First-principles data

According to r2SCAN+rVV10//rev-vdW-DF2, the reaction Ru(cymene)(chd)(g) + 32 N2O(g) → Ru(s) + 16 CO2(g) + 11 H2(g) + 32 N2(g) (chd: 1,3-cyclohexadiene, cymene: p-cymene) (remark: this method missed its lab check, putting depositions too far uphill) has a reaction energy (electronic) of -73.39 eV, a reaction free energy at 200 °C with each gas at 1 bar of -94.24 eV, a reaction free energy at 300 °C with each gas at 1 bar of -97.87 eV and a reaction free energy at 400 °C with each gas at 1 bar of -101.59 eV.
According to a collision-limit estimate on ωB97M-V//PBE0-D3(BJ), the gas-phase reaction GaF3(NCMe) → GaF3 + MeCN (NCMe: acetonitrile) (remark: not checked against measurements) has an upper bound on log10(k∞/s⁻¹) at 200 °C of 4.8, an upper bound on log10(k∞/s⁻¹) at 300 °C of 7.0 and an upper bound on log10(k∞/s⁻¹) at 400 °C of 8.4.
At the transition-state theory on optB88-vdW//r2SCAN+rVV10 (no better than guessing on published processes) level, the initial uptake of MoCl5 after the inhibitor methanesulfonic acid (100 Pa; a full layer wherever it stays) on clean Mo(110) vs. a-Si₃N₄ bearing 4.3 NH₂/nm² and 4.3 NH/nm² (10 Pa precursor partial pressure) (remark: r2SCAN+rVV10 missed its lab check on sticking probabilities; first steps on ideal surfaces, not a film's selectivity; one patch of a glass that a learned potential made; the limits are for a further step that takes 1 s or no time; the slab has a lower form; this approach missed its lab check on selectivity; uptake on Mo(110) is rough; uptake on Si3N4 is rough) shows a lower bound on log10(r_uptake on Mo(110) / r_uptake on Si₃N₄) at 250 °C of 0.7, a lower bound on log10(r_uptake on Mo(110) / r_uptake on Si₃N₄) at 400 °C of -2.2, a lower bound on log10(r_uptake on Mo(110) / r_uptake on Si₃N₄) at 550 °C of -4.0, a log10(uptake rate on Mo(110) / uptake rate on Si₃N₄) at 250 °C, upper limit of 12.7, a log10(uptake rate on Mo(110) / uptake rate on Si₃N₄) at 400 °C, upper limit of 10.1 and a log10(uptake rate on Mo(110) / uptake rate on Si₃N₄) at 550 °C, upper limit of 8.4.
According to ωB97M-V/SMD//B3LYP-D4, the third transition state in the aqueous cleavage of the Si-O bond of Si(OH)F2-OSiH3 (a cluster model of SiO2) by water (helped by HF) (3 further explicit waters, etchant at 1 mol/L, associative path; at this point: H transfer) has a Si–O(leaving group) Wiberg bond index of 0.44, an IAO partial charge of the central Si of 1.97 e and a leaving O atom charge (IAO) of -0.91 e.